Computed values

the gas-phase protolysis MgCp2 + HI → MgCpI + CpH was studied in ωB97X-D3(BJ), where its Mg–I internuclear separation for the new bond in the first-listed product equals 2.52 Å, its Mayer bond order of the new Mg-I bond in the first product equals 0.99, its charge on Mg in the first product from Hirshfeld population analysis equals 0.50 e, its d(H–C) of the new bond in the second product equals 1.11 Å and its Mayer bond order of the new H-C bond in the second product equals 0.92.